Calculated properties

ZrIrPtZn(100) surface (space group I-4m2) (film 6.1 angstroms in thickness) was studied in PET-OMAD-S (machine-learned potential), where its specific surface energy equals 2.1 J/m2.